With r2SCAN+rVV10, we obtain for glassy Ge₃₃Se₆₇ (remark: a learned potential made the glass) a harmonic specific heat at 100 K of 0.216 J g⁻¹ K⁻¹, a harmonic specific heat at 150 K of 0.262 J g⁻¹ K⁻¹, a harmonic specific heat at 200 K of 0.285 J g⁻¹ K⁻¹, a harmonic specific heat at 250 K of 0.298 J g⁻¹ K⁻¹, a harmonic specific heat at 300 K of 0.305 J g⁻¹ K⁻¹ and a harmonic specific heat at 400 K of 0.313 J g⁻¹ K⁻¹.
With r2SCAN+rVV10, we obtain for glassy In₀.₈₉Si₀.₁₁O₁.₅₅₅ (remark: a learned potential made the glass) a harmonic specific heat at 500 K of 0.439 J g⁻¹ K⁻¹ and a harmonic specific heat at 600 K of 0.453 J g⁻¹ K⁻¹.
Calculations on glassy C₀.₃₅B₀.₃N₀.₂₄Si₀.₁₁ (ρ = 2.765 g/cm³) with r2SCAN+rVV10 (remark: a learned potential made the glass) yield a harmonic specific heat at 500 K of 1.23 J g⁻¹ K⁻¹ and a harmonic specific heat at 600 K of 1.36 J g⁻¹ K⁻¹.
With r2SCAN+rVV10, we obtain for glassy Al₀.₅Sr₀.₃₂Ti₀.₁₈O₁.₄₃ (remark: a learned potential made the glass) a harmonic specific heat at 500 K of 0.719 J g⁻¹ K⁻¹ and a harmonic specific heat at 600 K of 0.748 J g⁻¹ K⁻¹.
Calculations on amorphous Al91Mg9 oxide with r2SCAN+rVV10 (remark: a learned potential made the glass) yield a harmonic specific heat at 500 K of 1.02 J g⁻¹ K⁻¹ and a harmonic specific heat at 600 K of 1.08 J g⁻¹ K⁻¹.
With r²SCAN, we obtain for melt-quenched amorphous Ni₆₁Si₃₃Ta₆ (remark: a learned potential made the glass; some cells are partly ordered) a harmonic specific heat at 100 K of 0.214 J g⁻¹ K⁻¹, a harmonic specific heat at 150 K of 0.300 J g⁻¹ K⁻¹, a harmonic specific heat at 200 K of 0.349 J g⁻¹ K⁻¹, a harmonic specific heat at 250 K of 0.379 J g⁻¹ K⁻¹, a harmonic specific heat at 300 K of 0.397 J g⁻¹ K⁻¹ and a harmonic specific heat at 400 K of 0.417 J g⁻¹ K⁻¹.
Calculations on glassy Si₀.₅₅K₀.₃B₀.₁₅O₁.₄₇₅ with r2SCAN+rVV10 (remark: a learned potential made the glass) yield a harmonic specific heat at 500 K of 0.946 J g⁻¹ K⁻¹ and a harmonic specific heat at 600 K of 1.00 J g⁻¹ K⁻¹.
With r²SCAN, we obtain for amorphous W30Ni25P25Ta20 (remark: a learned potential made the glass) a harmonic specific heat at 500 K of 0.212 J g⁻¹ K⁻¹ and a harmonic specific heat at 600 K of 0.214 J g⁻¹ K⁻¹.
Calculations on glassy Zn₀.₆₃In₀.₂₄Ga₀.₁₃O₁.₁₉ with r2SCAN+rVV10 (remark: a learned potential made the glass) yield a harmonic specific heat at 500 K of 0.514 J g⁻¹ K⁻¹ and a harmonic specific heat at 600 K of 0.528 J g⁻¹ K⁻¹.
Calculations on glassy AlSiHfZrOxNy (Al:Si:Hf:Zr = 39:31:21:9, O:N = 50:50) with r2SCAN+rVV10 (remark: a learned potential made the glass) yield a harmonic specific heat at 100 K of 0.149 J g⁻¹ K⁻¹, a harmonic specific heat at 150 K of 0.246 J g⁻¹ K⁻¹, a harmonic specific heat at 200 K of 0.331 J g⁻¹ K⁻¹, a harmonic specific heat at 250 K of 0.401 J g⁻¹ K⁻¹, a harmonic specific heat at 300 K of 0.457 J g⁻¹ K⁻¹ and a harmonic specific heat at 400 K of 0.535 J g⁻¹ K⁻¹.
Calculations on amorphous W61Si39 with r²SCAN (remark: a learned potential made the glass) yield a harmonic specific heat at 100 K of 0.111 J g⁻¹ K⁻¹, a harmonic specific heat at 150 K of 0.144 J g⁻¹ K⁻¹, a harmonic specific heat at 200 K of 0.164 J g⁻¹ K⁻¹, a harmonic specific heat at 250 K of 0.175 J g⁻¹ K⁻¹, a harmonic specific heat at 300 K of 0.182 J g⁻¹ K⁻¹ and a harmonic specific heat at 400 K of 0.191 J g⁻¹ K⁻¹.
Calculations on amorphous In40Zn37Zr23 oxide with r2SCAN+rVV10 (remark: a learned potential made the glass) yield a harmonic specific heat at 100 K of 0.192 J g⁻¹ K⁻¹, a harmonic specific heat at 150 K of 0.279 J g⁻¹ K⁻¹, a harmonic specific heat at 200 K of 0.344 J g⁻¹ K⁻¹, a harmonic specific heat at 250 K of 0.390 J g⁻¹ K⁻¹, a harmonic specific heat at 300 K of 0.423 J g⁻¹ K⁻¹ and a harmonic specific heat at 400 K of 0.463 J g⁻¹ K⁻¹.